Formula	Space group	Case	Theory	Remark	E_vac − EF [eV]
Ca₂AgAuAs₂(112̄0) surface	P6̄m2, #187	6.6 Å thick	DFT-PBEsol	-	4.31
MoNiAs(101̄0) surface	P6̄2m, #189	5.2 Å thick	DFT-r2SCAN	-	4.24
Ti₂Ni₃Cu₃(101̄0) surface	R32, #155	9.8 Å thick	DFT-HSE06	-	4.15
Sc2RuIn	P4/mmm	(110) surface, 9.2 Å film	DFT-PBEsol	-	4.02
LuSn₂(0 0 1) surface	Cmcm, #63	4.3 Å thick	DFT-HSE06	-	3.65
TiPt₂Zn₂(0 0 1) surface	C2/m, #12	13.3 Å thick	DFT-HSE06	-	4.57
TiRhCoZn	F-43m	(110) surface, 4.2 Å film	HISS	-	4.42
MnFe₂Pt(1 0 0) surface	I4/mmm, #139	3.6 Å thick	HSE12s	not the ground state	3.94